## SiH2(SiH3)-H + H2O2 + HCl reaction in water oxidizing the Si-H bond (silicon cluster model), 1 mol dm⁻³ preassociated etchant, 3 further water molecules treated explicitly, oxidation in one elementary step
ωB97M-V/SMD//B3LYP-D4 results
remark: this method missed its lab check; probably too high, as this functional overestimates saddles with a long O-O bond
electronic energy of the transition state relative to the separated reactants (Si-O forms, H-O forms, Si-H breaks, O-O breaks and H transfer): 106.6 kJ/mol

## SiHCl2/Mo3Si(110) (Si termination, CO precoverage 3.0 nm⁻²), surface cell area 1.35 nm²
rev-vdW-DF2 results
Bader net charge Q_ads: -0.40 e
ΔΦ (after minus before adsorption): 0.28 eV
highest-frequency harmonic mode of the adsorbate: 1427 cm⁻¹

## HfZrO4 (space group Pc), Ti on Hf's site next to Y on Zr's site, polar orthorhombic phase, Hf and Zr in alternate (001) planes, charge 0, spin 1/2, about C1 symmetry, nucleus: Ti with 7 O at 1.93 to 2.29 Å, part of the defect, 2.03 Å from the atom with the most spin
DFT-HSE06 results
remark: transition-metal guests' couplings missed their lab check; a lower, rearranged state exists; much of the isotropic part may be the PAW potential's error; the orbital term is left out, and may be large
smallest-magnitude principal value of the ⁴⁷Ti hyperfine tensor: 3.33 MHz
⁴⁷Ti hyperfine matrix eigenvalue with the second-largest absolute value: 4.13 MHz
⁴⁷Ti hyperfine matrix eigenvalue with the largest absolute value: 4.45 MHz
core-polarization contribution to the ⁴⁷Ti isotropic hyperfine coupling: -2.52 MHz

## Sc-doped tetragonal (P42/nmc) HfO2 with Sc on 6.25% of cation sites and compensating vacancies on 1.56% of O sites, epitaxial constraint: polar phase (111), biaxial strain -2%, orientation of lowest energy for this phase, 1 SQS, Hf30Sc2O63
DFT-PBEsol results
remark: the same calculation in r2SCAN+rVV10 missed its lab check; the tetragonal cell is distorted, and is tetragonal only on average
ΔE vs. polar Pca21 film: 20.6 meV per formula unit

## In-Ga-Zn oxide (amorphous, 2:1:3 metal atomic ratio), O atom (bonded to 2 In, 1 Ga and 1 Zn; to 2 In, 1 Ga and 2 Zn without the defect; 3.17 Å from the defect) at interstitial H (charge -1; as a hydroxyl; nearest metals Zn at 2.5 Å, Ga at 2.7 Å, Zn at 2.7 Å, In at 2.9 Å and In at 2.9 Å)
DFT-r2SCAN results
remark: such values missed their lab check; a learned potential made the glass; it may ionize in a larger cell; metals trap two of the electrons, and in HSE06 such forms are almost never as stable as charge +1; includes a lasting rearrangement of the glass
¹⁷O NMR quadrupolar coupling parameter C_Q: -1.18 MHz
quadrupolar asymmetry parameter η_Q: 0.59

## SiH3SiH2 adsorbed on the Mo(321) surface with 1.8 preadsorbed acetylacetonate ligands per nm², 1.67 nm² cell, acac: acetylacetonate
optB88-vdW//rev-vdW-DF2 results
remark: the same calculation in rev-vdW-DF2 missed its lab check on clean surfaces; an adsorbate has partly split; an adsorbed state may be short-lived; the layer has a lower arrangement that the search missed
formation energy referenced to gas-phase SiH4 and H2: -2.16 eV

## As substituting for Si at the (101) twin boundary in MnP-type NiSi, substituting for Si 1.8 Å from the boundary plane, one solute atom per 1.01 nm²
DFT-r2SCAN results
remark: not checked against measurements
E_seg relative to a substitutional site in bulk NiSi (negative if bound): -0.18 eV

## H-covered Si0.5Ge0.5(100) surface (2×1, 1 H on each dimer atom), etch step (*GeH)(*Si)2Si(OH) + H2O(g) + H2O(g) → (*Si)2Si(OH)2 + *GeH2 + H2O(g) (H2O breaking the Si-Ge dimer bond, with a second H2O as the proton's relay), attack on the 2.47 Å bond of Si, initial distances to O, Si, Si and Ge of 1.66, 2.35, 2.36 and 2.47 Å respectively, 1.22 nm² slab cell
r2SCAN+rVV10 results
remark: one random arrangement of the alloy; the saddle may be that of another motion
ZPE correction to the activation energy from the adsorbed state: -0.05 eV
zero-point energy correction to the TS energy with respect to the isolated reactants: 0.14 eV

## Ga-Zn-O in the amorphous phase (Ga:Zn at. ratio 1:2), O atom (bonded to 2 Ga and 1 Zn; 2.82 Å from the defect) at an O vacancy holding one H (charge -1; as H on metal; the missing O was bonded to 3 Ga; nearest metals Ga at 1.5 Å, Ga at 1.9 Å, Ga at 2.0 Å, Zn at 2.5 Å and Zn at 3.4 Å)
DFT-r2SCAN results
remark: not checked against measurements; a learned potential made the glass; it may ionize in a larger cell; metals trap two of the electrons, and in HSE06 such forms are almost never as stable as charge +1; without the cell's charged background, about 0.2 eV higher per unit of positive charge; with the core hole its sign may differ
initial-state O 1s core-level shift (CLS) from the mean O binding energy in the defect-free film: -0.32 eV
initial-state chemical shift of the O 1s XPS binding energy from the same atom's defect-free value: -0.42 eV

## polar o-Hf0.5Zr0.5O2 co-doped on the cation sublattice with Mg (6.25%) and W (6.25%), zero stress, one Hf14Zr14Mg2W2O64 special quasirandom structure (SQS)
r2SCAN+rVV10 results
remark: not checked against measurements
K_VRH: 199 GPa
G_H: 106 GPa

## fluorinated (110)-oriented rutile SnO2 with a surface fluorine concentration of 9.3 atoms nm⁻², reaction Sn(acnac)3* + F* → Sn vacancy + SnF(acnac)3(g) (acnac = 4-iminopent-2-en-2-olate) at a top Sn atom (originally bonded to 5 O and 1 F), 1.29 nm² surface cell
rev-vdW-DF2//r2SCAN+rVV10 results
remark: not checked against measurements; a state may be metastable; crowded by its periodic images; sensitive to the slab's thickness
desorption energy (E_des) of the etch product: 3.34 eV

## amorphous In-Zn oxide (In:Zn = 1:3), O atom (bonded to 1 In and 3 Zn; 3.56 Å from the defect) at an O vacancy (charge +2; the missing O was bonded to 1 In and 3 Zn; nearest metals Zn at 2.1 Å, Zn at 2.1 Å, In at 2.5 Å, Zn at 2.8 Å and In at 3.3 Å)
DFT-r2SCAN results
remark: such values missed their lab check; a learned potential made the glass
¹⁷O NMR quadrupolar coupling parameter C_Q: -1.42 MHz
quadrupolar asymmetry parameter η_Q: 0.13

## Cl-passivated Si(111), reaction SiH4(g) + Cl* → SiH3* + HCl(g) (exchange with a surface group; the two bonds swap partners) at a surface Si atom, 1.15 nm² supercell
r2SCAN+rVV10 results
remark: not checked against measurements
reactant adsorption energy (negative if bound): -0.14 eV
reaction energy with reactants and products at infinite separation: 0.64 eV
net energy change for adsorption plus surface reaction, starting from separated reactants and excluding product desorption: 0.46 eV
desorption energy E_des of the gaseous product: 0.18 eV

## V_O near the a-La2O3/a-HfO2 interface, at a depth of 3.2 Å in amorphous HfO2 from interface 2, 3-fold coordinated by Hf
HISS results
remark: one site in one model; a metastable level in HSE06; not converged with the cell's size; a lower structure may be missing; the same calculation in HSE06 missed its lab check
thermodynamic charge-state transition energy (+2/+1) measured from the valence band top of amorphous La2O3: 4.01 eV

## GaN(0001), with three Cl for every four top Ga atoms, ligand transfer Cl* + HCOOH → HCOO* + HCl, which hands HCOO to a top Ga atom (originally bonded to 3 N and 2 Cl), 1.05 nm² cell
RPBE//r2SCAN+rVV10 results
remark: r2SCAN+rVV10 missed its lab check on barriers; a higher saddle may lie on the way; other bonds change too; the polar slab has an unscreened field
reverse reaction barrier with the products still adsorbed: 0.10 eV

## zinc-blende ZnS, Ag atom occupying a Zn lattice site, μ_tot(q = 0) = 1 μB, μ_tot(q = -1) = 0 μB
DD-r2SCAN results
generalised configuration coordinate offset ΔQ between the 0 and -1 charge states: 1.93 amu^½ Å
maximum atomic displacement between charge states 0 and -1: 0.09 Å

## monoclinic HfO2, complex formed by a La atom occupying a Hf lattice site and a C atom occupying an O lattice site, most stable configuration of each charge state
DFT-HSE06 results
remark: its two charges lie on unlike sites or axes; not checked against measurements
double acceptor level (1-/2-) above E_v: 3.67 eV
pressure coefficient of ε(-1/-2) − E_V: 19 meV/GPa
pressure coefficient of the (-1/-2) transition level relative to the conduction band, as depth below the CBM: -19 meV/GPa

## zinc-blende CdTe (space group F-43m), Mo atom occupying a Cd lattice site, μ_tot(q = +1) = 3 μB, μ_tot(q = 0) = 4 μB
r2SCAN + one-dimensional multiphonon theory with HSE06 coupling results
remark: from an extrapolated curve; such values missed their lab check badly, and real capture can be far faster
direct MPE hole capture cross section at 300 K (initial charge 0): 2.5e-18 cm²

## Ge(100)-(2×1), with one OH and one H on each dimer, and every OH on the same side of the row, C atom (in CHO; bonded to H and O, and to O of the surface) of reacted CO (turned into CHO2 (with OH from the slab, on Ge)), coverage 0.78 per nm²
r2SCAN ΔSCF on r2SCAN+rVV10 geometries results
remark: not checked against measurements; other products may be lower; less sure, as electrons probably drifted into a level that the hole pulls down
C 1s binding energy minus that of C bonded to O in gaseous CO: -3.58 eV
C 1s BE shift due to final-state effects, referenced to C bound to O in CO vapor: -4.53 eV

## a single Nb adatom on bare ZrN(100)
transition-state theory on rev-vdW-DF2 with r2SCAN+rVV10's prefactor results
remark: the same calculation in r2SCAN+rVV10 missed its lab check on barriers; the program warned about an electronic state
single-path hopping rate in the most favorable direction at 25 °C: 3.7e-06 s⁻¹
single-path hopping rate in the most favorable direction at 100 °C: 0.015 s⁻¹
single-path hopping rate in the most favorable direction at 250 °C: 210 s⁻¹
single-path hopping rate in the most favorable direction at 400 °C: 41000 s⁻¹

## HfSiO4 (space group I4_1/amd), complex formed by a Ti atom occupying a Hf lattice site and a P atom occupying a Si lattice site, charge 0, spin 1/2, about C2v symmetry, nucleus: O with 1 Si at 1.62 Å, 1 Hf at 2.10 Å and 1 Ti at 2.14 Å, 2.14 Å from the atom with the most spin, mean of 2 alike
r2SCAN on HSE06 geometries results
remark: in a test radical the isotropic part was over 25% off the all-electron value
isotropic hyperfine parameter a for ¹⁷O: 0.81 MHz
A_dip(¹⁷O) (A∥ = A_iso + 2A_dip): -1.66 MHz

## intermetallic RhAl (space group Pm-3m), vacancy-assisted Pt migration, Al-site species + V_Al pair, chemical-potential range cut off by elemental precipitation or spontaneous vacancies, stability against other compounds not imposed
RPBE on r2SCAN geometries results
remark: the same calculation in r2SCAN missed its lab check; an upper bound; diffusion in real samples may be far faster
activation energy of diffusion with equilibrium vacancies, Rh-rich: 2.42 eV
activation energy of diffusion with equilibrium vacancies, Al-rich: 4.01 eV

## periclase (MgO), complex formed by a Ti atom occupying a Mg lattice site and a Sc atom occupying a Mg lattice site, charge 0, spin 3/2, about C2v symmetry, nucleus: O with 5 Mg at 2.09 to 2.12 Å and 1 Sc at 2.22 Å, 4.59 Å from the atom with the most spin, mean of 2 alike
DFT-HSE06 results
isotropic hyperfine parameter a for ¹⁷O: 0.11 MHz
A_dip(¹⁷O) (A∥ = A_iso + 2A_dip): -0.34 MHz
¹⁷O quadrupole coupling constant: -0.24 MHz
electric field gradient asymmetry parameter: 0.17
net spin within the atom's Voronoi cell: 0.012 electrons
atomic p spin population ρ_p (PAW sphere): 0.003 electrons

## pristine AlN(10-10), C atom (in C2H6N; bonded to 3 H and N; C-N 1.46 Å) of reacted W(NtBu)2(NMe2)2 (split into C10H24N3W (on Al and N) and C2H6N (on Al)), at a coverage of 0.59/nm²
r2SCAN+rVV10 results
remark: other products may be lower
shortest C–H bond length: 1.09 Å
C-H bond length (max): 1.10 Å
height along the surface normal, measured from the adsorbate-free slab's topmost heavy atom: 2.6 Å